amorphous SiO$_2$ surface bearing 4.1 OH groups per nm², reaction Mo(CO)6 → Mo(CO)5* + CO at a full inhibitor layer of CF3COOH (bound by CF3COOH + OH* → C2O2F3* + H2O; 3.4 per nm²), less one molecule per cell,, 1.45 nm² surface unit cell, gas-phase pressure of 10 Pa
functional: transition-state theory on HSE06-D3(BJ)//r²SCAN+rVV10
remark: not checked against measurements; one patch of a glass that a learned potential made; the slab has a lower form; with estimated vibrations
Arrhenius activation energy of the surface reaction starting from the adsorbed state at 250 °C: 1.46 eV
lg(k/s⁻¹) for the reaction starting from the adsorbed state, 250 °C: -1.8
lg(k$_{rev}$/s⁻¹), T = 250 °C: 8.0
−k$_B$ d ln k$_{des}$/d(1/T) of the gaseous product at 250 °C: 0.11 eV
log10 k$_{des}$ (k$_{des}$ in s⁻¹) for the gaseous product at 250 °C: 12.5
log10 of the reactive sticking probability at 250 °C: -13.3

amorphous Al$_2$O$_3$ surface bearing 7.2 OH groups per nm², reaction O-H* + SiCl4 → O-SiCl3* + HCl, 1.11 nm² surface unit cell, gas-phase pressure of 10 Pa
functional: transition-state theory on HSE06-D3(BJ)//r²SCAN+rVV10
remark: r2SCAN+rVV10 missed its lab check on sticking probabilities; a higher saddle may lie on the way; includes a surface proton's move; one patch of a glass that a learned potential made; other bonds change too; the slab has a lower form
Arrhenius activation energy of the surface reaction starting from the adsorbed state at 250 °C: 0.18 eV
lg(k/s⁻¹) for the reaction starting from the adsorbed state, 250 °C: 10.8

pristine Ru(0001), reaction Ru(cymene)(chd) → C16H21Ru* + H* (by C-H scission; Ru(cymene)(chd) = (1,3-cyclohexadiene)(p-cymene)ruthenium) at a full inhibitor layer of acetylacetone (enol) (bound by Hacac → C5H7O2* + ½ H2; 2.5 per nm²), less one molecule per cell,, 1.57 nm² surface unit cell, gas-phase pressure of 10 Pa
functional: transition-state theory on optB88-vdW//r²SCAN+rVV10
remark: not checked against measurements; the top may be a constrained point on the way into the layer; with estimated vibrations
Arrhenius activation energy of the surface reaction starting from the adsorbed state at 250 °C: 0.85 eV
lg(k/s⁻¹) for the reaction starting from the adsorbed state, 250 °C: 4.1
log10 of the reactive sticking probability at 250 °C: -4.5

amorphous Si3N4 with 4.3 NH2 and 4.3 NH per nm², reaction C6H4N3* + H2 → benzotriazole + H* at a full inhibitor layer of benzotriazole (bound by benzotriazole + NH2* → C6H4N3* + NH3; 3.4 per nm²), 1.16 nm² cell, gas at 10 Pa
functional: transition-state theory on rev-vdW-DF2//r²SCAN+rVV10
remark: r2SCAN+rVV10 missed its lab check on layers' densities and losses; its edge-sharing tetrahedra may be unusually reactive; one patch of a glass that a learned potential made; the slab has a lower form
Arrhenius activation energy of the surface reaction starting from the adsorbed state at 250 °C: 2.33 eV
lg(k/s⁻¹) for the reaction starting from the adsorbed state, 250 °C: -12.3
lg(k$_{rev}$/s⁻¹), T = 250 °C: -5.5
−k$_B$ d ln k$_{des}$/d(1/T) of the gaseous product at 250 °C: 0.76 eV
log10 k$_{des}$ (k$_{des}$ in s⁻¹) for the gaseous product at 250 °C: 10.4
log10 of the reactive sticking probability at 250 °C: -24.7

amorphous Ta2O5 with 4.7 OH per nm², carrying the product of O-H* + Ru(dmbd)(CO)3 → O-Ru(CO)3(dmbd·H)*, reaction Ru(CO)3(dmbd·H)* + H2 → RuH(CO)3* + dmbd·H2, 1.27 nm² surface unit cell, gas-phase pressure of 10 Pa
functional: transition-state theory on rev-vdW-DF2//r²SCAN+rVV10
remark: not checked against measurements; a higher saddle may lie on the way; one patch of a glass that a learned potential made; the precursor's own reaction is doubtful; the slab has a lower form
Arrhenius activation energy of the surface reaction starting from the adsorbed state at 250 °C: 0.83 eV
lg(k/s⁻¹) for the reaction starting from the adsorbed state, 250 °C: 2.6
lg(k$_{rev}$/s⁻¹), T = 250 °C: 6.5
log10 of the reactive sticking probability at 250 °C: -9.8

amorphous HfO$_2$ surface bearing 6.7 OH groups per nm², reaction O-H* + HfCp2Cl2 → O-Hf(C5H5)2Cl* + HCl (HfCp2Cl2 = dichlorobis(cyclopentadienyl)hafnium) at a full inhibitor layer of (dimethylamino)trimethylsilane (bound by SiMe3(NMe2) + H* → SiC3H9* + C2H7N; 2.5 per nm²), less one molecule per cell,, 1.19 nm² surface unit cell, gas-phase pressure of 10 Pa
functional: transition-state theory on ωB97M-V//r²SCAN+rVV10
remark: not checked against measurements; from a constrained structure, not a true saddle; one patch of a glass that a learned potential made; with estimated vibrations
Arrhenius activation energy of the surface reaction starting from the adsorbed state at 250 °C: 1.43 eV
lg(k/s⁻¹) for the reaction starting from the adsorbed state, 250 °C: -0.4
log10 of the reactive sticking probability at 250 °C: -7.2

Cu2O(100) with 5.6 bridging OH per nm² (a model of copper's native oxide), reaction C6H6N* + H2O → aniline + OH* at a full inhibitor layer of aniline (bound by aniline + OH* → C6H6N* + H2O; 4.2 per nm²), 1.43 nm² cell, gas at 10 Pa
functional: transition-state theory on r²SCAN+rVV10
remark: this method missed its lab check on layers' densities and losses; a higher saddle may lie on the way; an unconfirmed saddle; the top comes before the co-reactant splits; with estimated vibrations
Arrhenius activation energy of the surface reaction starting from the adsorbed state at 250 °C: 1.33 eV
log₁₀ of the Arrhenius prefactor for the surface reaction starting from the adsorbed state, in s⁻¹, at 250 °C: 14.6
lg(k/s⁻¹) for the reaction starting from the adsorbed state, 250 °C: 1.9
log10 of the reactive sticking probability at 250 °C: -11.2

amorphous TiO$_2$ surface bearing 4.1 OH groups per nm², reaction O-[C3H9Si]* + Hf(NMe2)4 → O-Hf(NMe2)3* + [C3H9Si]NMe2 (Hf(NMe2)4 = tetrakis(dimethylamido)hafnium) at a full inhibitor layer of (dimethylamino)trimethylsilane (bound by SiMe3(NMe2) + H* → SiC3H9* + C2H7N; 3.4 per nm²), 1.46 nm² surface unit cell, gas-phase pressure of 10 Pa
functional: transition-state theory on optB88-vdW//r²SCAN+rVV10
remark: not checked against measurements; from a constrained structure, not a true saddle; one patch of a glass that a learned potential made; with estimated vibrations
Arrhenius activation energy of the surface reaction starting from the adsorbed state at 250 °C: 1.47 eV
lg(k/s⁻¹) for the reaction starting from the adsorbed state, 250 °C: -4.9
lg(k$_{rev}$/s⁻¹), T = 250 °C: 2.2
log10 of the reactive sticking probability at 250 °C: -16.6

pristine Mo(110), reaction MoO2Cl2 → MoOCl2* + O* at a full inhibitor layer of thiophene (bound by thiophene → C4H4S*; 2.6 per nm²), 1.54 nm² surface unit cell, gas-phase pressure of 10 Pa
functional: transition-state theory on optB88-vdW//r²SCAN+rVV10
remark: not checked against measurements; with estimated vibrations
Arrhenius activation energy of the surface reaction starting from the adsorbed state at 400 °C: 0.95 eV
lg(k/s⁻¹) for the reaction starting from the adsorbed state, 400 °C: 6.1
lg(k$_{rev}$/s⁻¹), T = 400 °C: 12.5
log10 of the one-way (forward) rate per site in s⁻¹ at 400 °C, with no reverse reaction: 4.2

hydroxylated monoclinic ZrO$_2$ ($\bar{1}$11) surface with a bridging OH density of 4.5 nm⁻², reaction Hf(NO3)4 → Hf(NO3)3* + NO3*, 1.33 nm² surface unit cell, gas-phase pressure of 10 Pa
functional: transition-state theory on HSE06-D3(BJ)//r²SCAN+rVV10
remark: r2SCAN+rVV10 missed its lab check on sticking probabilities; a higher saddle may lie on the way; includes a rearrangement of the surface; the adsorbed molecule has a nearly broken bond
Arrhenius activation energy of the surface reaction starting from the adsorbed state at 250 °C: 0.68 eV
lg(k/s⁻¹) for the reaction starting from the adsorbed state, 250 °C: 7.3
log10 of the one-way (forward) rate per site in s⁻¹ at 250 °C, with no reverse reaction: 4.0

bare TiN(100) surface, reaction Ru(EtCp)2 → C14H17Ru* + H* (by C-H scission, on the surface's metal atoms; Ru(EtCp)2 = bis(ethylcyclopentadienyl)ruthenium) at a full inhibitor layer of hexamethyldisilazane (bound by SiMe3(NHSiMe3) → Si2C6H18N* + ½ H2; 1.7 per nm²), less one molecule per cell,, 1.78 nm² surface unit cell, gas-phase pressure of 10 Pa
functional: transition-state theory on optB88-vdW//r²SCAN+rVV10
remark: not checked against measurements; from a constrained structure, not a true saddle; with estimated vibrations
Arrhenius activation energy of the surface reaction starting from the adsorbed state at 250 °C: 0.95 eV
lg(k/s⁻¹) for the reaction starting from the adsorbed state, 250 °C: 4.3
log10 of the reactive sticking probability at 250 °C: -0.8

bare TiC(100) surface, reaction H2 → H* + H*, 1.21 nm² surface unit cell, gas-phase pressure of 10 Pa
functional: transition-state theory on r²SCAN+rVV10
remark: this method missed its lab check on barriers
Arrhenius activation energy of the surface reaction starting from the adsorbed state at 250 °C: 0.69 eV
log₁₀ of the Arrhenius prefactor for the surface reaction starting from the adsorbed state, in s⁻¹, at 250 °C: 11.7
lg(k/s⁻¹) for the reaction starting from the adsorbed state, 250 °C: 5.1
lg(k$_{rev}$/s⁻¹), T = 250 °C: -3.3
log10 of the one-way (forward) rate per site in s⁻¹ at 250 °C, with no reverse reaction: -3.2